Simulation summary

At the r2SCAN level, Ca2Ni2OF11 (space group P1) (far pair) shows a total spin moment ms of the cell of 2 μ_B, a maximum atom-resolved spin moment of 0.856 μ_B and a binding energy Eb of the defect pair (negative for attraction) of -0.001 eV. At the r2SCAN level, an Ag-on-Zn substitution (4-fold site) in Zn2Au2Sr (space group Cmme, #67) (1 in 12) (remark: doubtful: it includes the strain energy of another functional's geometry) shows a ΔE_sub of 0.37 eV. At the HSE06 level, Si substituting for Sn in VPd9Sn2 (space group P4/mmm) (1 in 4) shows a mean density of states in a window of roughly ±0.4 eV centred on EF of 0.255 states/eV per atom, a degree of spin polarisation around EF of 9.90 % and a maximum atom-resolved spin moment of 1.957 μ_B. According to LDA, Ti3SnC (space group P4/mbm) has a mean density of states in a window of roughly ±0.2 eV centred on EF of 0.960 states/eV per atom. At the r2SCAN level, Ru3Cu2O8 (space group C2/m, #12) shows a unit-cell edge length a of 9.739 angstrom, a lattice parameter b of 5.563 angstrom, a length of lattice vector c of 5.268 angstrom, a mass per unit volume of 6.614 g/cm³, a mean NN distance of 1.958 angstrom and an interaxial angle β in the conventional cell of 100.8 °. At the PBEsol level, Bi6AuPd (space group R-3, #148) shows a lowest ω_opt(Γ) (< 0 if imaginary) of 24.35 cm⁻¹. According to r2SCAN+SOC, neutral Ba on the Au site in Ag4AuBa5 (space group P4/mmm, #123) (40-atom cell, from the pure elements) (remark: doubtful: it includes the strain energy of another functional's geometry) has an E_f of 2.51 eV. According to mBEEF, the (100) Ga2In2S3Se3 surface (space group C2, #5) (9.5 Å film) has a conduction band minimum below the vacuum level of 5.08 eV. According to MACE-MPA-0 (machine-learned potential), Ti2Hf7Ni9 (space group Cm, #8) (remark: doubtful: the cell and its end members may not have kept one structure) has a mixing enthalpy with respect to P31m NiTi and P31m NiHf of 10.79 meV/atom. According to PBEsol, the (110) wolframite-type scandium tantalate surface (space group P2/c, #13) (7.3 Å film) has an ionization energy of 6.81 eV. According to r2SCAN, the (101) PtMo surface (space group P4/mmm, #123) (11.3 Å film) has a work function of 5.05 eV. According to HISS, the (100) LaSeCl surface (space group Pnma, #62) (18.8 Å film) has an ionization energy of 6.62 eV. At the HSE12s level, the (100) SnCuPt4 surface (space group C2/m, #12) (8.8 Å film) shows a mean density of states in a window of roughly ±0.2 eV centred on EF of 0.387 states/eV per atom. According to HSE06, a N-on-S substitution in Li4SSe (space group P4/mmm, #123) (1 in 4) (remark: doubtful) has a calculated widest band gap in the vicinity of the Fermi level of 1.551 eV. At the HISS level, the (010) Ge5Si surface (space group P21/m, #11) (6.0 Å film, hydrogen-capped) shows a calculated minimum direct band gap of 2.381 eV. At the PBEsol level, the neutral Zr vacancy (site 2 of 2) in TaZr2C2 (space group C2/c, #15) (30-atom cell) shows a mean density of states in a window of roughly ±0.4 eV centred on EF of 0.450 states/eV per atom. According to HSE06, AlInN2 (space group P4/mmm) has a bulk modulus K of 227 GPa. At the LDA level, Mg3N2 (space group P63/mmc) shows a calculated widest band gap in the vicinity of the Fermi level of 1.440 eV and a calculated gap between the highest occupied and lowest unoccupied levels of 1.440 eV. As measured, Mg3N2 (anti-bixbyite, Ia-3) has a band gap of 2.8 eV. At the HSE06 level, a film with its surfaces parallel to the (100) planes of Sc4SiPS2 (about 10 Å thick) shows a work function of 3.55 eV. At the HSE06@PBE level, the (010) GeSiO4 surface (space group Pc, #7) (14.2 Å film) shows an ionization energy of 9.37 eV. According to PBEsol, the (101) Cu4U2As5 surface (space group I4/mmm, #139) (3.9 Å film) has a γ_surf of 1.22 J/m^2. According to SCAN, BaPbHf2O6 (space group Fm-3m) (remark: doubtful) has an orientationally averaged effective hole mass (harmonic average) of 1.583 m_0. According to PET-OMAD-S (machine-learned potential), GaB4P4Sb (space group I-4) has an atomic volume of 14.1 Å^3/atom. At the MACE-MPA-0 (machine-learned potential) level, MoReS4 (space group Pmmn) (remark: doubtful: it includes the strain energy of another functional's geometry) shows a formation energy from the elements of -0.63 eV per atom. At the LDA level, HgGePAs (space group Cc, #9) shows an atomic volume of 23.5 Å^3/atom. At the r2SCAN+SOC level, Mo substituting for Pd in Pd2B (space group Pnnm) (1 in 16) shows a mean density of states in a window of roughly ±0.4 eV centred on EF of 0.338 states/eV per atom. At the r2SCAN+SOC level, WNb2Si6 (space group C222, #21) shows a mean density of states in a window of roughly ±0.4 eV centred on EF of 0.282 states/eV per atom. According to r2SCAN, a vanadium-on-Ti substitution (site 2 of 2) in TaTiC2 (space group P2/m, #10) (1 in 6) has a ΔE_sub of 1.37 eV. At the HSE06 level, the (100) CrCoAs2 surface (space group Pmn21, #31) (6.9 Å film) (remark: doubtful: it includes the strain energy of another functional's geometry) shows a γ_surf of 1.31 J/m^2. At the PBEsol level, the (010) AlCdAgTe3 surface (space group Cm, #8) (11.1 Å film) shows a conduction band minimum below the vacuum level of 3.92 eV. According to HSE03, a two-dimensional (2D) nanosheet of Pt2HfS3Se3 (space group Cm, #8) (3 layers) (remark: doubtful) has an ionization energy of 5.94 eV. According to r2SCAN, a Ni-on-Pt substitution in Cu6AuPt (space group P4/mmm, #123) (1 in 4) has a mean density of states in a window of roughly ±0.4 eV centred on EF of 0.287 states/eV per atom.